Ba₂Nb₅O₉ (P4/mmm) | r2SCAN+rVV10 | formation energy -2.88 eV per atom
GaAlO3 (Cc) | r²SCAN | density 3.49 g/cm³ | energy above competing phases 103 meV/atom | cohesive energy 5.56 eV/atom